First-principles data

r2SCAN meta-GGA predicts that AgAu5 [Amm2] has a ΔHf of 0.0 eV/atom.
r2SCAN meta-GGA predicts that NbCrP [P-62m] has a ΔHf of -0.7 eV/atom.
r²SCAN+rVV10 gives InGaAl2Cl8 [P-3m1] a ΔHf of -1.5 eV/atom.
r²SCAN+rVV10 predicts that Rb2AuBr [Cmcm] has a ΔHf of -1.1 eV/atom.
r2SCAN meta-GGA gives Ag2Au6Sn [C2/m] a ΔHf of 0.0 eV/atom.
r²SCAN+U gives SrMgCo(PO4)2 [P-1] a ΔHf of -2.7 eV/atom.
r2SCAN meta-GGA predicts that Ca3RuGa3 [C2/m] has a ΔHf of -0.5 eV/atom.
r2SCAN meta-GGA gives YAgAl [C2/m] a ΔHf of -0.4 eV/atom.
r2SCAN meta-GGA gives Cu4Si [I4/m] a ΔHf of 0.0 eV/atom.
r²SCAN+rVV10 predicts that Li6SnI8 [Fm-3m] has a ΔHf of -1.2 eV/atom.
r2SCAN meta-GGA gives Hf4Ti2C3Sb3 [C2/c] a ΔHf of -0.8 eV/atom.
r2SCAN meta-GGA gives PuNiIr [Imma] a ΔHf of -0.6 eV/atom.
r2SCAN meta-GGA predicts that La3Rh2Al4 [C2/m] has a ΔHf of -0.7 eV/atom.
r2SCAN meta-GGA predicts that Y2Cu3Zn [Fmmm] has a ΔHf of -0.3 eV/atom.
r2SCAN meta-GGA gives Ca6AsN2Br3 [C2/m] a ΔHf of -1.7 eV/atom.
r2SCAN meta-GGA predicts that RbAgCuF6 [C2] has a ΔHf of -1.9 eV/atom.
r2SCAN meta-GGA gives Sc5Pt2Sb [I4/mcm] a ΔHf of -1.0 eV/atom.
r2SCAN meta-GGA gives V2CuGa [P4/mmm] a ΔHf of -0.2 eV/atom.
r2SCAN meta-GGA predicts that CaCuSi3 [I4mm] has a ΔHf of -0.3 eV/atom.
r²SCAN+rVV10 predicts that Cs3NpS4 [Cmmm] has a ΔHf of -1.5 eV/atom.
r2SCAN meta-GGA gives Mg2Ni3Rh [P6_3/mmc] a ΔHf of -0.2 eV/atom.
r²SCAN+rVV10 predicts that Ca5Bi3 [P6_3/mcm] has a ΔHf of -1.0 eV/atom.
r²SCAN+rVV10 predicts that C7H5N5O3 [Pnma] has a ΔHf of 0.0 eV/atom.
r2SCAN meta-GGA gives Hf3Mn3Ge2Si [P-62m] a ΔHf of -0.7 eV/atom.
r2SCAN meta-GGA gives ScHfSnC [P6_3mc] a ΔHf of -0.8 eV/atom.
r2SCAN meta-GGA predicts that MgIr4Zn2Ge [P4/mmm] has a ΔHf of -0.3 eV/atom.
r2SCAN meta-GGA gives NaLiRuO3 [C2/m] a ΔHf of -1.6 eV/atom.
r²SCAN+rVV10 gives La5Sn2P2 [Cmce] a ΔHf of -1.2 eV/atom.
r2SCAN meta-GGA predicts that LiPb2IO6 [C2/m] has a ΔHf of -1.1 eV/atom.
r2SCAN meta-GGA gives Mg5Au6Ga [Immm] a ΔHf of -0.5 eV/atom.
r²SCAN+rVV10 predicts that SmTbGeCl2 [P3m1] has a ΔHf of -2.0 eV/atom.
r²SCAN+rVV10 predicts that C10H10Br2N6O2Zn [P2_1/m] has a ΔHf of -0.3 eV/atom.